formula; space group; method; result
Cu₄SnP₁₀; R3m; DFT (r2SCAN); "ab-plane hole mass 0.57 m_0; m*_h,∥c 0.61 m_0"
SrCuHg2F8; P-1; DFT (r2SCAN); hole effective mass along a 6.7 m_0